First-principles data

Within HSE06 on r²SCAN geometries, an In atom (bonded to 5 O and 1 H; to 6 O without the defect; 1.88 Å from the defect) at an O vacancy holding two H (charge 0; as two H on metals; the missing O was bonded to 1 In, 1 Ga and 2 Zn; nearest metals Ga at 1.8 Å, Zn at 2.0 Å, In at 2.2 Å, Zn at 2.3 Å and In at 3.6 Å) in amorphous InGaZnO4 quenched at 270 K/ps (remark: such values missed their lab check, which had only other elements; a learned potential made the glass) is found to have a ¹¹⁵In NQCC (C_Q) of -90 MHz. Within DFT (r2SCAN), an In atom (bonded to 5 O; 3.90 Å from the defect) at an O vacancy (charge +2; the missing O was bonded to 1 In and 2 Ga; nearest metals Ga at 2.1 Å, In at 2.3 Å, Ga at 2.8 Å, In at 3.4 Å and Ga at 3.4 Å) in a-In-Ga-O (cation ratio In:Ga = 3:1) (remark: such values missed their lab check, which had only other elements; a learned potential made the glass; includes a lasting rearrangement of the glass; the sign means little, as η is near 1) is found to have a ¹¹⁵In NQCC (C_Q) of -164 MHz and an asymmetry parameter η of the electric field gradient tensor of 0.90. An In atom (bonded to 5 O; 2.55 Å from the defect) at an O vacancy holding two H (charge +2; as one H on metal and a hydroxyl; the missing O was bonded to 1 In, 1 Ga and 1 Zn; nearest metals Ga at 2.1 Å, Zn at 2.5 Å, In at 2.7 Å, Zn at 3.3 Å and Ga at 3.5 Å) in amorphous In-Ga-Zn-O (In:Ga:Zn = 1:3:6) was studied in LAK on r²SCAN geometries (remark: such values missed their lab check, which had only other elements; a learned potential made the glass), where its ¹¹⁵In NQCC (C_Q) equals 229 MHz. Within r²SCAN with semicore states, an In atom (bonded to 6 O at 2.05 to 2.27 Å) in amorphous In-Ga-Zn-O (In:Ga:Zn = 4:1:1) (defect-free, quenched sample 2) (remark: such values missed their lab check, which had only other elements; a learned potential made the glass) is found to have a ¹¹⁵In NQCC (C_Q) of -150 MHz. An In atom (bonded to 5 O; 3.79 Å from the defect) at an O vacancy holding one H (charge +1; as H on metal; the missing O was bonded to 2 In and 2 Ga; nearest metals Ga at 1.8 Å, Ga at 2.1 Å, In at 2.5 Å, In at 2.5 Å and Zn at 3.2 Å) in amorphous In-Ga-Zn oxide (In:Ga:Zn = 4:2:3) was studied in LAK on r²SCAN geometries (remark: such values missed their lab check, which had only other elements; a learned potential made the glass), where its ¹¹⁵In NQCC (C_Q) equals -153 MHz. Within LAK on r²SCAN geometries, an In atom (bonded to 4 O; to 5 O without the defect; 2.61 Å from the defect) at an O vacancy (charge +2; the missing O was bonded to 3 In and 1 Zn; nearest metals Zn at 2.5 Å, In at 2.6 Å, In at 2.7 Å, In at 2.7 Å and In at 3.0 Å) in a-In-Zn-O (cation ratio In:Zn = 5:1) (remark: such values missed their lab check, which had only other elements; a learned potential made the glass; the sign means little, as η is near 1) is found to have a ¹¹⁵In NQCC (C_Q) of -436 MHz. Within DFT (r2SCAN), an In atom (with a share of the trapped electrons; neighbours O at 2.14, 2.21, 2.33 and 2.42 Å; nearest metal Zn at 2.57 Å; 2.78 Å from the defect) at interstitial H (charge -1; as a hydroxyl; nearest metals Ga at 2.5 Å, Ga at 2.6 Å, Zn at 2.6 Å, In at 2.8 Å and Ga at 2.8 Å) in amorphous In-Ga-Zn-O (In:Ga:Zn = 1:2:1) (remark: such values missed their lab check, which had only other elements; a learned potential made the glass; it may ionize in a larger cell; metals trap two of the electrons, and in HSE06 such forms are almost never as stable as charge +1) is found to have a ¹¹⁵In NQCC (C_Q) of -334 MHz and an asymmetry parameter η of the electric field gradient tensor of 0.41. An In atom (bonded to 6 O; 3.70 Å from the defect) at an O vacancy holding two H (charge +2; as one H on metal and a hydroxyl; the missing O was bonded to 1 In, 1 Ga and 2 Zn; nearest metals In at 1.8 Å, Zn at 2.0 Å, Zn at 2.2 Å, Ga at 2.4 Å and Zn at 3.6 Å) in amorphous In-Ga-Zn-O (In:Ga:Zn = 2:1:1) was studied in DFT (r2SCAN) (remark: such values missed their lab check, which had only other elements; a learned potential made the glass), where its ¹¹⁵In NQCC (C_Q) equals -350 MHz and its asymmetry parameter η of the electric field gradient tensor equals 0.65. Within LAK on r²SCAN geometries, an In atom (bonded to 5 O; 3.32 Å from the defect) at interstitial H (charge +1; as a hydroxyl; nearest metals Zn at 2.5 Å, Zn at 2.5 Å, Zn at 2.6 Å, Zn at 2.6 Å and Zn at 2.6 Å) in a-In-Zn-O (cation ratio In:Zn = 1:3) (remark: such values missed their lab check, which had only other elements; a learned potential made the glass; includes a lasting rearrangement of the glass) is found to have a ¹¹⁵In NQCC (C_Q) of 76 MHz. An In atom (neighbours O at 2.07, 2.08, 2.16 and 2.27 Å; H at 1.89 Å; nearest metal Ga at 2.95 Å; 1.89 Å from the defect) at interstitial H (charge -1; as H on metal; nearest metals In at 1.9 Å, In at 2.0 Å, Ga at 2.6 Å, In at 2.9 Å and Ga at 3.4 Å) in a-In-Ga-O (cation ratio In:Ga = 1:1) was studied in DFT (r2SCAN) (remark: such values missed their lab check, which had only other elements; a learned potential made the glass; usually not the lowest form at this charge; includes a lasting rearrangement of the glass), where its ¹¹⁵In NQCC (C_Q) equals 209 MHz and its asymmetry parameter η of the electric field gradient tensor equals 0.88. Within HSE06 on r²SCAN geometries, an In atom (with a share of the trapped electrons; neighbours O at 2.11, 2.19, 2.22 and 2.24 Å; nearest metal In at 2.86 Å; 2.38 Å from the defect) at interstitial H (charge -1; as a hydroxyl; nearest metals Ga at 2.3 Å, In at 2.4 Å, In at 2.4 Å, Zn at 2.5 Å and Ga at 2.5 Å) in amorphous In-Ga-Zn-O (In:Ga:Zn = 2:2:1) (remark: such values missed their lab check, which had only other elements; a learned potential made the glass; it may ionize in a larger cell; metals trap two of the electrons, and in HSE06 such forms are almost never as stable as charge +1) is found to have a ¹¹⁵In NQCC (C_Q) of 264 MHz and an asymmetry parameter η of the electric field gradient tensor of 0.24. Within DFT (r2SCAN), an In atom (neighbours O at 2.08, 2.13, 2.15, 2.18 and 2.20 Å; nearest metal In at 3.25 Å; 2.57 Å from the defect) at interstitial H (charge +1; as a hydroxyl; nearest metals In at 2.6 Å, In at 2.6 Å, In at 2.7 Å, In at 3.1 Å and In at 3.3 Å) in In2O3 (amorphous) (remark: such values missed their lab check, which had only other elements; a learned potential made the glass) is found to have a ¹¹⁵In NQCC (C_Q) of 277 MHz and an asymmetry parameter η of the electric field gradient tensor of 0.35. Within DFT (r2SCAN), an In atom (bonded to 6 O; to 5 O without the defect; 2.90 Å from the defect) at interstitial H (charge +1; as a hydroxyl; nearest metals Zn at 2.4 Å, In at 2.8 Å, Zn at 2.8 Å, Zn at 2.8 Å and In at 2.9 Å) in a-In-Zn-O (cation ratio In:Zn = 1:5) (remark: such values missed their lab check, which had only other elements; a learned potential made the glass; includes a lasting rearrangement of the glass) is found to have a ¹¹⁵In NQCC (C_Q) of -267 MHz and an asymmetry parameter η of the electric field gradient tensor of 0.55. Within HSE06 on r²SCAN geometries, an In atom (bonded to 6 O at 2.10 to 2.43 Å) in a-In-Zn-O (cation ratio In:Zn = 1:1) (defect-free, quenched sample 4) (remark: such values missed their lab check, which had only other elements; a learned potential made the glass) is found to have a ¹¹⁵In NQCC (C_Q) of -185 MHz. An In atom (bonded to 5 O; 2.96 Å from the defect) at interstitial H (charge +1; as a hydroxyl; nearest metals Zn at 2.3 Å, Zn at 2.3 Å, In at 2.6 Å, In at 2.9 Å and In at 3.0 Å) in amorphous In-Ga-Zn-O (In:Ga:Zn = 3:1:2) was studied in HSE06 on r²SCAN geometries (remark: such values missed their lab check, which had only other elements; a learned potential made the glass), where its ¹¹⁵In NQCC (C_Q) equals -428 MHz. An In atom (bonded to 5 O at 2.03 to 2.32 Å) in a-In-Zn-O (cation ratio In:Zn = 1:2) (defect-free, quenched sample 1) was studied in DFT (r2SCAN) (remark: such values missed their lab check, which had only other elements; a learned potential made the glass; the sign means little, as η is near 1), where its ¹¹⁵In NQCC (C_Q) equals -310 MHz and its asymmetry parameter η of the electric field gradient tensor equals 0.91.